Simulation summary

Q: What does VASP (RPBE) give for Ir₃Zn-coated iridium (111) at 200 °C under a strain of +2%?
A: The d-band centre is -1.75 eV, the lowest exchange energy with the second layer is -0.43 eV, the CO adsorption energy is -1.86 eV, the M-CO stretch of atop CO is 507 cm⁻¹ and the C-O stretch of atop CO is 2037 cm⁻¹.